DFT results

an O vacancy with added H near the interface of amorphous ZrO2 on amorphous Al2O3, 0.1 Å into the amorphous Al2O3 from interface 1 | HISS (remark: one site in one model; the glass itself may hold the carrier; includes a wider rearrangement of the stack; the same calculation in HSE06 missed its lab check) | transition level above valence band of amorphous ZrO2 (0/-1): 5.40 eV
defect complex V_O + 2 H near the heterointerface of an amorphous ZrO$_2$ film on amorphous SiO$_2$, 1.2 Å into the amorphous ZrO2 from interface 1 | r²SCAN (remark: one site in one model; a metastable level in HSE06; the passivant doesn't stay bonded at the defect; the defect moves or rebonds away from this site; a nearby site is lower; a lower state of another sort isn't counted; the same calculation in HSE06 missed its lab check) | transition level above valence band of amorphous ZrO2 (+4/+3): 2.97 eV